Calculated properties

clean InAs(110) surface, etch step (*As)2(*AsH)InF → the surface without it + InF(g) (InF leaving; once the site has reacted with 1 HF), 1.57 nm² surface cell / RPBE//r2SCAN+rVV10 (remark: not checked against measurements; it's only for a move to another site; the saddle may be that of another motion) / activation energy E_a: 1.84 eV / reverse barrier from the adsorbed products: 0.90 eV / overall energy barrier, desorption included (largest energy rise from any state to any later state): 1.84 eV
cobalt monosilicide (P2_13, No. 198), random substitution of silicon by cobalt, 3.1 per 100 lattice sites, i.e. 6% of the Si sublattice, ferromagnetic initialization / r2SCAN on PBEsol geometries (remark: this functional tends to overestimate metals' moments) / electronic density of states at the Fermi energy, N(E_F): 0.35 states/(eV atom)
hydroxylated hexagonal La2O3(0001) (10.0 OH/nm²), C atom (in C4H10Al; bonded to 2 H, C and Al; one of 2 alike) of the adsorbed product of the step O-H* + AlEt3 → O-AlEt2* + C2H6, θ = 0.83 nm⁻² / PBEsol ΔSCF on r2SCAN+rVV10 geometries (remark: not checked against measurements; one of several forms of this termination; the surface is metastable, as it has a lower form; the product may have lower forms; a little less sure, as it converged slowly) / binding-energy shift ΔE_B of the C 1s level relative to C with 2 H, C and Al as neighbors in gaseous Et3Al: -1.98 eV
cubic BAs (F-43m), Cr on B's site, net spin 3 μB at charge 0 and 4 μB at charge -1 / HISS (remark: such values missed their lab check) / reorganisation energy λ for q = 0, starting at the q = -1 equilibrium geometry: 0.17 eV / S_HR in charge state 0, from the geometry of charge state -1: 11 / ħΩ (charge 0, 0/-1 configuration coordinate): 16 meV / reorganisation energy λ for q = -1, starting at the q = 0 equilibrium geometry: 0.17 eV / S_HR in charge state -1, from the geometry of charge state 0: 10 / ħΩ (charge -1, 0/-1 configuration coordinate): 17 meV
YF3(010), reaction Y* + 3 F* + 3 HCOOH(g) → Y vacancy + Y(HCOO)3(g) + 3 HF(g) at a top Y atom (originally bonded to 8 F), 1.66 nm² surface cell / rev-vdW-DF2//r2SCAN+rVV10 (remark: r2SCAN+rVV10 missed its lab check on which materials etch) / overall reaction energy per removed atom: 5.17 eV
gaseous TaF5(NCMe), name: (acetonitrile)pentafluorotantalum / binary-encounter-Bethe (BEB) theory on G0W0 levels//ωB97X-D3(BJ) (remark: not checked against measurements) / total EI cross section (200 eV): 14.0 Å² / total EI cross section (500 eV): 9.03 Å² / total EI cross section (1000 eV): 5.70 Å²
beta-gallium(III) oxide, Ca–Hf complex (Ca_Ga–Hf_Ga), charge +1, spin 1/2, on the Ga site with 6 O at a mean 2.00 Å and the Ga site with 6 O at a mean 2.00 Å, about C1 symmetry, nucleus: O with 3 Ga at 1.84 to 1.97 Å, 2.77 Å from the atom with the most spin / r2SCAN on HSE06 geometries / ¹⁷O NQCC: 3.35 MHz / N↑ − N↓ in the atom's Voronoi cell: 0.106 electrons
inward diffusion of B at the Al-terminated Al3Ti(110) surface, 1.4 B atoms/nm², from its most stable site up to 2.15 Å deep to that 2.15 to 5 Å deep / RPBE + harmonic transition-state theory on rescaled rev-vdW-DF2 geometries and vibrations (remark: not checked against measurements) / log₁₀ k (T = 200 °C, k in s⁻¹): -1.8 / log₁₀ k (T = 300 °C, k in s⁻¹): 0.8 / log₁₀ k (T = 400 °C, k in s⁻¹): 2.7
Ge(OH)3-SiH3 Ge-Si bond oxidation by peracetic acid (PAA) with HF in water, cluster model of SiGe, +3 explicit H2O, [preassociated etchant] = 1 M, stepwise oxidation / ωB97M-V/SMD//B3LYP-D4 (remark: this method missed its lab check) / Gibbs energy of the ninth transition state relative to the separated reactants (Ge-O forms, O-O breaks and 3 H transfers, 25 °C): 33.2 kJ/mol / ΔG of the product complex vs. separated reactants (25 °C): -453.3 kJ mol⁻¹
[CeCl2(OH)(H2O)4]+ in water, spin singlet, pentagonal-bipyramidal coordination / B3LYP-D4/C-PCM with no outer waters / shortest bonded Ce–Cl distance: 2.649 Å / largest cerium–chlorine bond distance: 2.669 Å / Ce–OH distance: 2.057 Å / shortest Ce–O(water) distance: 2.484 Å / length of the longest cerium–water bond: 2.520 Å
silicon (Fd-3m, No. 227), substitutional O on the Si site at a perfect screw dislocation, Burgers vector 1/2⟨110⟩, line along ⟨110⟩, core structure: glide set, reconstructed with a double period, one defect per 15.4 Å of line / r2SCAN (remark: not checked against measurements) / ε(0/-1) − E_VBM in the bulk: 0.55 eV
elementary step Me-amd* + O* → CH3NC(CH3)NCH2* + OH* on the Co(0001) surface, Me-amd: N,N'-dimethylacetamidinate / RPBE//rev-vdW-DF2 / ΔE‡ from the separately adsorbed reactants: 1.32 eV